When Ti<sub>4</sub>CN<sub>3</sub> [Pm-3m, cubic] (element: Ti) is calculated with r2SCAN, harmonic, the single-axis r.m.s. atomic displacement √⟨u²⟩ of Ti at T = 298 K (r2SCAN meta-GGA) is 0.056 Å. When rock-salt TiC (element: Ti) is calculated with r2SCAN, harmonic, the single-axis r.m.s. atomic displacement √⟨u²⟩ of Ti at T = 298 K (r2SCAN meta-GGA) is 0.049 Å.